| formula | system | method | remark | result |
|---|---|---|---|---|
| bare Co(0001) | C atom (bonded to 3 H and N; one of 4 alike) of intact adsorbed SiMe2(NMe2)2, coverage 1.19 per nm² | PBEsol ΔSCF on r2SCAN+rVV10 geometries | not checked against measurements; the hole is probably overscreened in this small cell | C 1s core-electron binding energy shift (ΔCEBE) from C attached to 3 H and one N in an isolated SiMe2(NMe2)2 molecule after adding the work function of the surface without adsorbate -0.24 eV |
| amorphous SiO2 with 4.1 OH groups/nm² | C atom (in C3H9OSi; bonded to 3 H and O) of the adsorbed product of the step O-H* + SiMe3(OMe) → O-SiMe2(OMe)* + CH4, coverage 0.69 per nm² | HSE06 ΔSCF on r2SCAN+rVV10 geometries | not checked against measurements; one small patch, and a learned potential made the glass; the surface is metastable, as it has a lower form; the product may have lower forms | core-level C 1s binding-energy shift (relative to C bonded to 3 H and O in gaseous SiMe3(OMe)) 0.09 eV |
| Cl-terminated Si(100)-(2×1) (one Cl per dimer atom) | C atom (bonded to H and 2 N) of intact adsorbed imidazole, coverage 0.85 per nm² | PBEsol ΔSCF on r2SCAN+rVV10 geometries | not checked against measurements; a bond of the surface opens; less sure, as electrons probably drifted into a level that the hole pulls down | core-level C 1s binding-energy shift (relative to C bonded to H and 2 N in gaseous imidazole) 0.65 eV |
| O(2×1)/Mo(110) with threefold-hollow adsorption at θ_O = 0.5 | C atom (bonded to O, and to 2 Mo of the surface) of intact adsorbed CO, coverage 0.89 per nm² | RPBE ΔSCF on r2SCAN+rVV10 geometries | not checked against measurements | C 1s core-electron binding energy shift (ΔCEBE) relative to C bound to O in an isolated CO molecule once the adsorbate-free substrate's work function is added -6.09 eV |
| clean Cu(111) | C atom (bonded to F and 2 C, and to Cu of the surface; one of 2 alike) of intact adsorbed hexafluorobutadiene, coverage 1.14 per nm² | RPBE ΔSCF on r2SCAN+rVV10 geometries | not checked against measurements | core-level C 1s binding-energy shift (relative to C bonded to 2 C and F in gaseous C4F6, after adding the adsorbate-free surface's work function) -3.08 eV |
| clean (010)-oriented NiSi surface (Pnma convention, b shorter than a and c) | C atom (in C5H5Mg; bonded to H, 2 C and Mg; one of 5 alike) of reacted MgCp2 (split into C5H5Mg (on Ni) and C5H5 (on Ni and Si)), coverage 0.89 per nm² | r2SCAN ΔSCF on r2SCAN+rVV10 geometries | not checked against measurements; the thin slab distorts; the surface is metastable, as it has a lower form; other products may be lower; a charge-transfer final state, so the main line may lie higher | core-level C 1s binding-energy shift (relative to C bonded to H, 2 C and Mg in gaseous MgCp2, after adding the adsorbate-free surface's work function) -0.81 eV; final-state (screening) part of the C 1s shift (relative to C bonded to H, 2 C and Mg in gaseous MgCp2, after adding the adsorbate-free surface's work function) -1.50 eV |
| bare monoclinic HfO2(-111) | C atom (in C2H6N; bonded to 3 H and N; one of 2 alike) of the adsorbed product of the step Hf(NMe2)4 → Hf(NMe2)3* + NMe2*, coverage 0.76 per nm² | HSE06 ΔSCF on r2SCAN+rVV10 geometries | not checked against measurements; the product may have lower forms | ΔE_B(C 1s) vs. C bonded to 3 H and 1 N in Hf(NMe2)4(g) -1.14 eV |
| distorted cubic TaN(100) without adsorbates | C atom (bonded to 3 H and C) of intact adsorbed EtOH, coverage 0.65 per nm² | RPBE ΔSCF on r2SCAN+rVV10 geometries | not checked against measurements; the thin slab distorts; the surface is metastable, as it has a lower form; the slab is probably too thin, so it may be 0.4 eV off; the hole is probably overscreened in this small cell | core-level C 1s binding-energy shift (relative to C bonded to 3 H and C in gaseous EtOH, after adding the adsorbate-free surface's work function) -1.18 eV |
| (111)-oriented CoSi2 with a bare surface ending in the atomic planes Si, Co, Si | C atom (bonded to H and 2 C, and to Si of the surface) of intact adsorbed acetylacetone (enol), coverage 0.91 per nm² | r2SCAN ΔSCF on r2SCAN+rVV10 geometries | not checked against measurements | core-level C 1s binding-energy shift (relative to C bonded to H and 2 C in gaseous Hacac, after adding the adsorbate-free surface's work function) -0.40 eV; initial-state part of the C 1s shift (relative to C bonded to H and 2 C in gaseous Hacac, after adding the adsorbate-free surface's work function) 2.30 eV; final-state (screening) part of the C 1s shift (relative to C bonded to H and 2 C in gaseous Hacac, after adding the adsorbate-free surface's work function) -2.70 eV |
| 4H-SiC | nearest-neighbor C_{i}–B_{Si} pair, 4H polytype, charge -1, on the Si site with 4 C at 1.88 to 1.89 Å, atom: C with 1 B at 1.57 Å and 3 Si at 1.83 to 1.93 Å, 1.6 Å from the defect | PBEsol ΔSCF on r2SCAN geometries | such values missed their lab check | C 1s core-level shift relative to the same site in the perfect crystal -0.71 eV; C 1s core-level binding energy shift relative to the average over C sites in the perfect crystal -0.68 eV |
| clean (100) surface of germanium with p(2×2) ordering of buckled dimers | C atom (bonded to 2 C and N) of intact adsorbed aniline, coverage 0.78 per nm² | PBEsol ΔSCF on r2SCAN+rVV10 geometries | not checked against measurements; less sure, as electrons probably drifted into a level that the hole pulls down | C 1s core-level shift relative to C bonded to N and 2 C in gas-phase aniline -0.30 eV |
| clean RuAl(110) | C atom (bonded to H, 2 C and Hf) of intact adsorbed HfCp(NMe2)3, coverage 1.00 per nm² | PBEsol ΔSCF on r2SCAN+rVV10 geometries | not checked against measurements; partly dissociated, with a bond stretched by over 18%; at best metastable, as a reacted form is lower | core-level C 1s binding-energy shift (relative to C bonded to H, 2 C and Hf in gaseous HfCp(NMe2)3, after adding the adsorbate-free surface's work function) -1.46 eV |
| Ru(0001) surface with a 1/4 ML p(2×2) oxygen adlayer in hcp hollow sites | C atom (in C8H13Pt; bonded to 3 C and Pt) of the adsorbed product of the step Pt(MeCp)Me3 → Pt(MeCp)Me2* + Me*, coverage 0.99 per nm² | PBEsol ΔSCF on r2SCAN+rVV10 geometries | not checked against measurements; the product may have lower forms | core-level C 1s binding-energy shift (relative to C bonded to 3 C and Pt in gaseous Pt(MeCp)Me3, after adding the adsorbate-free surface's work function) -0.45 eV |
| amorphous Al2O3 with 7.2 OH groups/nm² | C atom (bonded to 3 H and Al; one of 2 alike) of intact adsorbed AlMe2(OiPr), coverage 0.90 per nm² | PBEsol ΔSCF on r2SCAN+rVV10 geometries | not checked against measurements; one small patch, and a learned potential made the glass; the surface is metastable, as it has a lower form; a bond of the surface opens | C 1s binding energy shift relative to C bonded to 3 H and Al in gas-phase AlMe2(OiPr) -1.46 eV |
| model 2 of SiO2 on polar 4H-SiC surfaces | C atom (bonded to 1 C at 1.69 Å and 3 Si at 1.90 to 1.91 Å; 0.0 Å from the defect's centre; at the interface at the Si face (0001) of 4H-SiC) at a C dangling bond (backed by three Si, a C adatom over a second-layer C) (charge +1; at the interface at the Si face (0001) of 4H-SiC) in a stack | HSE06 ΔSCF | atoms' shifts narrowly missed their lab check; one small model of the interface | C 1s core-level shift (CLS) referenced to the average binding energy inside the 4H-SiC with the defect absent 2.24 eV |
| clean Ir(111) | C atom (in C14H17Ru; bonded to 2 H and C, and to Ir of the surface) of the adsorbed product of the step Ru(EtCp)2 → C14H17Ru* + H* (Ru(EtCp)2 dissociates at a C-H bond of an ethyl's CH3), coverage 0.98 per nm² | RPBE ΔSCF on r2SCAN+rVV10 geometries | not checked against measurements; the product may have lower forms | core-level C 1s binding-energy shift (relative to C bonded to 2 H and 2 C in gaseous Ru(EtCp)2, after adding the adsorbate-free surface's work function) -1.81 eV |
| β-Si3N4 (0001) with surface densities of 6.0 nm⁻² for NH2 and 6.0 nm⁻² for NH | C atom (in CH5InN; bonded to 3 H and In) of the adsorbed product of the step N-InMe2* + NH3 → N-InMe(NH2)* + CH4 (earlier: InMe3 binds at N-H and loses Me as CH4), coverage 0.67 per nm² | r2SCAN ΔSCF on r2SCAN+rVV10 geometries | not checked against measurements; the product may have lower forms | C 1s CLS (ref.: C bonded to 3 H and In in InMe3 gas) -1.62 eV; initial-state part of the C 1s shift (relative to C bonded to 3 H and In in gaseous InMe3) -0.60 eV; final-state (screening) part of the C 1s shift (relative to C bonded to 3 H and In in gaseous InMe3) -1.02 eV |
| clean TiN(100) | C atom (bonded to 2 H and 2 C; 2.9 Å above the adsorbate-free surface's top heavy atom) of intact adsorbed butanal, coverage 0.86 per nm² | RPBE ΔSCF on r2SCAN+rVV10 geometries | not checked against measurements; the hole is probably overscreened in this small cell | core-level C 1s binding-energy shift (relative to C bonded to 2 H and 2 C in gaseous butanal, 1.52 and 1.52 Å from its heavy neighbours, after adding the adsorbate-free surface's work function) -2.68 eV |
| clean W(110) | C atom (in C8H13Pt; bonded to H, 2 C and Pt) of reacted Pt(MeCp)Me3 (split into C8H13Pt (on W) and CH3 (on W)), coverage 0.88 per nm² | r2SCAN ΔSCF on r2SCAN+rVV10 geometries | not checked against measurements; other products may be lower | core-level C 1s binding-energy shift (relative to C bonded to H, 2 C and Pt in gaseous Pt(MeCp)Me3, 1.42, 1.43 and 2.33 Å from its heavy neighbours, after adding the adsorbate-free surface's work function) -0.72 eV; initial-state part of the C 1s shift (relative to C bonded to H, 2 C and Pt in gaseous Pt(MeCp)Me3, 1.42, 1.43 and 2.33 Å from its heavy neighbours, after adding the adsorbate-free surface's work function) 1.44 eV; final-state (screening) part of the C 1s shift (relative to C bonded to H, 2 C and Pt in gaseous Pt(MeCp)Me3, 1.42, 1.43 and 2.33 Å from its heavy neighbours, after adding the adsorbate-free surface's work function) -2.16 eV |
| clean AlN(10-10) | C atom (bonded to 3 H and Ga; one of 2 alike) of intact adsorbed GaMe3, coverage 1.08 per nm² | PBEsol ΔSCF on r2SCAN+rVV10 geometries | not checked against measurements; partly dissociated, with a bond stretched by over 18%; at best metastable, as a reacted form is lower | C 1s core-level shift relative to C bonded to 3 H and Ga in gas-phase GaMe3 -1.18 eV |
| clean MgO(100) | C atom (bonded to 3 H and C; one of 4 alike) of intact adsorbed Zr(NEtMe)4, coverage 0.71 per nm² | PBEsol ΔSCF on r2SCAN+rVV10 geometries | not checked against measurements | core-level C 1s binding-energy shift (relative to C bonded to 3 H and C in gaseous Zr(NEtMe)4) -0.83 eV |
| clean NiAl(110) | C atom (bonded to 3 H and N) of intact adsorbed HNEtMe, coverage 1.08 per nm² | PBEsol ΔSCF on r2SCAN+rVV10 geometries | not checked against measurements; the hole is probably overscreened in this small cell | core-level C 1s binding-energy shift (relative to C bonded to 3 H and N in gaseous HNEtMe, after adding the adsorbate-free surface's work function) -0.55 eV |